Simulation summary

crystal, space group, case, functional, remark, result
cubic diamond (C), -, "lanthanum substitutional, 1×10²⁰ cm⁻³ of defects in the -1 charge state, neglecting phonon-carrier scattering", r²SCAN + T-matrix and Boltzmann transport, this method missed its lab check on dopants that give free carriers, relative lowering of the 300 K lattice thermal conductivity 84 %; defect contribution to the thermal resistivity at 300 K 2.3 m K/kW
Ru(0001)-(2×2) with 0.25 ML of O in hcp sites, -, "Cl atom (bonded to Si, and to Ru of the surface; Cl-Si 2.20 Å, Cl-surface Ru 2.56 Å) of intact adsorbed Si2Cl6, adsorbed at a surface density of 0.99 × 10¹⁴ per cm²", r²SCAN on r²SCAN+rVV10 geometries, "at best metastable, as a reacted form is lower", "ground-state QTAIM charge of Cl -0.67 e; q_Bader(Cl) with the core hole (hole charge included) -0.08 e; number of electrons gained by the adsorbate on core-hole formation from Bader analysis, which overestimates the charge transfer 0.57"
"a-InGaZnO4 (low density, 4.75 g/cc)", -, "O atom (bonded to 1 Ga and 3 Zn; 3.48 Å from the defect) at interstitial H (charge +1; as a hydroxyl; nearest metals Ga at 2.6 Å, In at 2.8 Å, Ga at 2.9 Å, Zn at 3.0 Å and Zn at 3.4 Å)", LAK on r²SCAN geometries, such values missed their lab check; a learned potential made the glass, oxygen-17 quadrupolar coupling C_Q -1.51 MHz
beta-N4Si3, -, "defect pair of carbon incorporated on the nitrogen sublattice and a vacant nitrogen site, charge -1, spin 1/2, on the N site with 3 Si at a mean 1.73 Å and the N site with 3 Si at a mean 1.74 Å, about Cs symmetry, nucleus: N with 3 Si at 1.72 to 1.78 Å, 4.55 Å from the atom with the most spin", DD-PBE0 on HSE06 geometries, -, isotropic ¹⁴N hfcc 17.9 MHz; ¹⁴N dipolar HFCC A_dip (A∥ = A_iso + 2A_dip) 2.52 MHz; ¹⁴N quadrupole coupling constant e²qQ/h -2.31 MHz; spin-up minus spin-down electron count in the atom's Voronoi cell 0.051 electrons
O-Ru(CO)3(tmm·H)* on amorphous SiO2 (4.1 OH nm⁻²) formed by chemisorption of Ru(tmm)(CO)3 at a surface O-H site, -, "reaction Ru(CO)3(tmm·H)* + H2 → RuH(CO)3(tmm·H)* + H* (with that H on an atom that held the fragment), 1.45 nm² supercell", optB88-vdW//r²SCAN+rVV10, "not checked against measurements; a product has no bond to the surface, and might desorb; one patch of a glass that a learned potential made; other bonds change too; the slab has a lower form", energy of the adsorbed products relative to the separated reactants -0.30 eV
rutile TiO2 with 2 Ga for Ti and 1 O vacancy in 8 formula units, -, "lowest arrangement found, (001) film at +2% biaxial strain, space group P1, the ideal rutile cell's axes a ≤ b", PBEsol, not checked against measurements; undoped rutile TiO2 comes out much too soft; includes local shifts around the defects, average a-axis polar displacement of titanium atoms 0.074 angstrom; mean Ti polar displacement ⟨u_b⟩ 0.025 angstrom; mean polar displacement Δ_Ti along c 0.078 angstrom
"a-HfO2 surface after ligand exchange of 5.0 OH/nm² by Cl, starting from 6.7 OH/nm²", -, 1.20 nm² surface cell, rev-vdW-DF2//r²SCAN+rVV10, "a rebuilt layer, which a real surface needn't reach; one patch of a glass that a learned potential made", surface-modification-induced change in vacuum level relative to the electrostatic potential at the slab center 1.92 eV
Si-doped wurtzite Al0.75Sc0.25N with Si on 6.25% of cation sites and charge-compensating vacancies on 2.08% of cation sites, -, "unstressed, disorder represented by a single Al32Sc12Si3N48 quasirandom cell", HSE06 on r²SCAN+rVV10 geometries, this method missed its lab check, computed band gap E_g (counting any defect levels) 4.00 eV
YAg, Pm-3m, r2SCAN structure, PBEsol, -, "ballistic-limit conductance per cross-sectional area, current crossing the (001) plane 0.532 ×10¹⁵ S/m²; ballistic-limit conductance per cross-sectional area, current crossing the (110) plane 0.587 ×10¹⁵ S/m²; ballistic-limit conductance per cross-sectional area, current crossing the (111) plane 0.605 ×10¹⁵ S/m²"
clean Si(100)-p(2×2) surface with asymmetric dimers, -, "C atom (in CHO2; bonded to H and 2 O) of reacted HCOOH (split into CHO2 (on Si) and H (on Si)), adsorbed at a surface density of 0.85 × 10¹⁴ per cm²", HSE06 ΔSCF on r²SCAN+rVV10 geometries, "other products may be lower; less sure, as electrons probably drifted into a level that the hole pulls down", "E_B(C 1s) (adsorbate-free surface E_vac = 0, calibrated to one experimental line) 293.33 eV"
corundum (Al2O3), -, "gallium incorporated on the aluminum sublattice, charge -1, spin 1/2, about C3 symmetry, nucleus: O with 3 Al at 1.81 to 1.92 Å, 2.26 Å from the atom with the most spin, mean of 3 alike", PBEsol on HSE06 geometries, this charge is never the stable one, a_iso(¹⁷O) -53.3 MHz; ¹⁷O dipolar hyperfine coupling T (A∥ = a_iso + 2T) -5.17 MHz; oxygen-17 quadrupole coupling constant (QCC) 2.14 MHz; spin-up minus spin-down electron count in the atom's Voronoi cell 0.040 electrons
gas-phase reaction S(NMe2) → S + NMe2, -, -, r²SCAN-D4//PBE0-D3(BJ), not checked against measurements, enthalpy of bond dissociation at 298 K 309.4 kJ/mol
"a rearranged form of bare β-Ga2O3(010), after adsorbing 7.3 HF per nm²", -, 1.37 nm² cell, r²SCAN+rVV10, "a rebuilt layer, which a real surface needn't reach", "⟨q_Bader⟩ before modification, surface O sites taking up 1 added H -1.27 e; avg. Bader partial charge, surface O carrying 1 added H, after modification -1.29 e; initial mean bond distance to back-bonded Ga neighbours, intact bonds, for surface O that takes up 1 added H 1.917 angstrom; ⟨d(O–Ga)⟩ of the intact back bonds after modification for surface O bonded to 1 of the added H atoms 1.944 angstrom"
Ta2N, P-3m1, "randomly placed W atoms on Ta sites, 12.1 per 100 lattice sites, or 18% of the Ta sites", PBEsol, "a cell changed shape, which a film might not allow", "root-mean-square displacement of atoms from their ideal lattice positions 0.15 angstrom; largest principal strain against the perfect crystal at equal volume (in any cell, uncertain by up to 2 points) 14.0 %"
gaseous SbOF2, -, name: difluorooxoantimony, binary-encounter-Bethe (BEB) theory on Hartree-Fock orbitals with an ωB97M-V threshold, not checked against measurements, total electron-impact ionization cross section Q_ion(12 eV) 0.0156 Å²; total electron-impact ionization cross section Q_ion(15 eV) 0.257 Å²; total electron-impact ionization cross section Q_ion(20 eV) 1.10 Å²; total electron-impact ionization cross section Q_ion(30 eV) 3.12 Å²; total electron-impact ionization cross section Q_ion(50 eV) 5.18 Å²; total electron-impact ionization cross section Q_ion(70 eV) 5.98 Å²
CH3N(CH3)CH2CH2NCH3* dissociation to CH3N(CH3)CH2CHNCH3* + H* on the NiSi(111) surface exposing both Ni and Si, -, -, harmonic transition-state theory on RPBE//rev-vdW-DF2, -, "log10(k_f/s⁻¹) at 200 °C 0.7; log10(k_f/s⁻¹) at 300 °C 2.9; log10(k_f/s⁻¹) at 400 °C 4.4; log10 of the reverse rate constant in s⁻¹ at 300 °C, per site at unit coverages -0.5"